Computed values

## MoNbP3Ta [P3m1], Hf_Ta center, 1 of 4 replaced
DFT-HSE06 results
remark: doubtful: it includes the strain energy of another functional's geometry
substitution energy: -0.4 eV

## Mn2Pd3 (1 0 1) [I4/mmm], thickness t = 9.0 Å
DFT-HSE06 results
remark: not the ground state; doubtful: it includes the strain energy of another functional's geometry
E_surf: 1.6 J/m^2

## ordered Hf0.375Ti0.625N [R-3m], O_N center (site 3 of 4), 4.17% O-doped
DFT-PBEsol results
near-Fermi-level density of states (DOS, window half-width ≈ 0.4 eV): 0.375 states/eV per atom

## CoNi [Pmmn], neutral Co vacancy (next to 5 Co and 7 Ni), 24-atom cell
DFT-PBEsol results
near-Fermi-level density of states (DOS, window half-width ≈ 0.4 eV): 1.099 states/eV per atom
electron spin polarization in an energy window around EF: -66.66 %
net spin magnetic moment per cell: 26.43 μB
max. atomic spin moment ms: 1.760 μB